Formula & Symmetry & Case & Functional & Remark & Surface energy γ [J/m²] \\
\hline
Mg1 Ni1 O2 (11-20) & R-3m & 7.4 Å thick layer & PET-OMat-S (machine-learned potential) & - & 2.09 \\
FeB-type YNi & Pnma & (010) surface, 4.1 Å film & CHGNet 0.3.0 (machine-learned potential) & - & 0.99 \\
L12 AlCu3 (111) & - & 6.4 Å thick layer & PBEsol & doubtful: it includes the strain energy of another functional's geometry & 1.82 \\
Cu1 Sb1 Sr1 (11-20) & P63/mmc & 4.5 Å thick layer & r2SCAN & doubtful: it includes the strain energy of another functional's geometry & 0.81 \\
Bi1 Ge2 Sb1 Te5 (010) & Cm & 6.1 Å thick layer & LDA & doubtful: it includes the strain energy of another functional's geometry & 0.20 \\
indium bismuthide (11-20) & P63/mmc & 4.3 Å thick layer & PET-OMAD-S (machine-learned potential) & - & 0.23 \\
N2 Ta1 W1 (11-20) & P3m1 & 6.1 Å thick layer & MACE-MPA-0 (machine-learned potential) & - & 1.07 \\
orthorhombic TiNiSi (100) & - & 6.2 Å thick layer & PET-OMat-S (machine-learned potential) & - & 2.46 \\
Hf1 N2 V1 (11-20) & P-6m2 & 8.9 Å thick layer & PET-OMAD-S (machine-learned potential) & - & 2.37 \\
Ge2 Ir1 Ni1 (100) & Pmn21 & 7.3 Å thick layer & SevenNet-l3i5 (machine-learned potential) & - & 1.20 \\
C1 Cr2 N1 (0001) & P-3m1 & 8.1 Å thick layer & PBEsol & - & 0.76 \\
zinc sulfide (001) & P42/mnm & 15.2 Å thick layer & PBE & doubtful: it includes the strain energy of another functional's geometry & 0.54 \\
Ru2 Si3 W1 Zr3 (010) & Amm2 & 17.7 Å thick layer & PBE & doubtful: it includes the strain energy of another functional's geometry & 2.48 \\
HfSiSe & P4/nmm & (100) surface, 8.9 Å film & CHGNet 0.3.0+D3(BJ) (machine-learned potential) & - & 1.49 \\
Al2 As1 P1 (11-20) & R3m & 7.9 Å thick layer & SevenNet-0 (machine-learned potential) & - & 0.69 \\
Ag1 Pd2 Sn2 (11-20) & P3m1 & 6.7 Å thick layer & r2SCAN & doubtful: it includes the strain energy of another functional's geometry & 0.89 \\
Ge1 O4 Sn1 (010) & Cmmm & 13.3 Å thick layer & LDA & doubtful: it includes the strain energy of another functional's geometry & 1.35 \\
Ni1 Pd1 (10-10) & R-3m & 6.1 Å thick layer & MEAM (force field) & - & 1.53 \\
Ni1 Pt1 (11-20) & P-6m2 & 8.0 Å thick layer & MEAM (force field) & - & 2.03 \\
Ta2 Ti1 W3 (100) & P2/m & 11.2 Å thick layer & PET-OMAD-S (machine-learned potential) & - & 3.23 \\
zinc metastannate (001) & C2/m & 15.3 Å thick layer & PBE & - & 0.77 \\
MnP-type nickel monosilicide (001) & - & 5.5 Å thick layer & SevenNet-l3i5 (machine-learned potential) & - & 1.75 \\
B2 Co1 Ni1 (100) & Pmn21 & 8.9 Å thick layer & LDA & doubtful: it includes the strain energy of another functional's geometry & 3.34 \\
Fe1 Mg1 O2 (11-20) & R-3m & 4.4 Å thick layer & PBEsol & - & 1.76 \\
Pt1 Si2 Ti1 (100) & Pmn21 & 8.1 Å thick layer & PBE & - & 1.04 \\
Ga1 In1 N2 (010) & Cm & 10.1 Å thick layer & PBEsol & - & 1.57 \\
C54 titanium disilicide (010) & - & 6.1 Å thick layer & PET-OMat-S (machine-learned potential) & - & 1.83 \\
Hf1 Si4 Ti1 (010) & Amm2 & 3.6 Å thick layer & PBEsol & - & 2.25 \\
t-hafnium oxide (100) & - & 5.4 Å thick layer & revPBE & doubtful: it includes the strain energy of another functional's geometry & 1.63 \\
B19 MoIr (001) & Pmma & 14.4 Å thick layer & r2SCAN & - & 2.58 \\
Al1 C1 Nb1 Ti1 (10-10) & P-3m1 & 5.3 Å thick layer & PBEsol & - & 2.80 \\
Pb3 S2 Se1 (11-20) & P-3m1 & 6.3 Å thick layer & MACE-MPA-0 (machine-learned potential) & - & 0.45 \\